Crystal & Space group & Case & Functional & Result \\
\hline
cubic Sn8PtIr3 & Pm-3m & - & DFT-HSE06 & lowest optical phonon at the zone centre (negative if imaginary) 83.99 cm⁻¹ \\
monoclinic PtS2O8 & C2/m & - & optB88-vdW & volume 13.1 Å³ per atom \\
trigonal ordered ZrS1.5Te0.5 & P3m1 & biaxially strained by -0.5% in the (0001) plane & rVV10 & lowest optical phonon at the zone centre (negative if imaginary) 26.41 cm⁻¹ \\
trigonal ordered ZnTe0.875S0.125 & P3m1 & - & DFT-PBEsol & bulk modulus 52 GPa \\
CoNiP & P-62m & on the lattice of RhNiP & DFT-PBEsol & calculated band gap 0.00 eV \\
TaRh2 & P63/mmc & - & DFT-r2SCAN & formation energy -0.55 eV per atom \\
tetragonal Al2CuAsSe2 & I-4m2 & - & LDA+U & bulk modulus 76 GPa \\
CuCdAlS3 & Cm & - & PET-OMAD-S (machine-learned potential) & shear modulus (Hill average) 25.33 GPa; Young's modulus (Hill average) 68.31 GPa; Poisson's ratio (Hill average) 0.349; longitudinal speed of sound in a polycrystal 5.135 km/s; transverse speed of sound in a polycrystal 2.476 km/s; elastic Debye temperature 305.1 K \\
alpha-krypton(II) fluoride & - & 6 GPa & HSE06+D3 & calculated band gap 5.00 eV \\
trigonal TiW2SiC4 & P3m1 & +2% biaxial strain in (0001), no Poisson relaxation & r²SCAN+rVV10 & density of states within about 0.2 eV of the Fermi level 0.486 states/eV per atom \\
Ta4W & R-3m & - & SOGGA & volume 17.1 Å³ per atom \\
monoclinic SnLa & P2_1/m & - & SevenNet-l3i5 (machine-learned potential) & volume 32.5 Å³ per atom \\
rhombohedral AlRbC2O6 & R-3 & - & r²SCAN+D3(BJ) & lowest optical phonon at the zone centre (negative if imaginary) 94.13 cm⁻¹; mean electronic relative permittivity 2.482; long-wavelength refractive index (mean over directions) 1.575; birefringence (extraordinary less ordinary index) -0.154 \\
LiGaSTe & Cc & - & DD-RSH-CAM & calculated band gap 3.44 eV \\
cubic Ba2Sb & Fm-3m & - & DFT-PBEsol & lowest optical phonon at the zone centre (negative if imaginary) 77.06 cm⁻¹; electrons' mean free path at 300 K 4.824 nm \\
orthorhombic AgLaO3 & Ama2 & - & SevenNet-l3i5 (machine-learned potential) & bulk modulus 88 GPa \\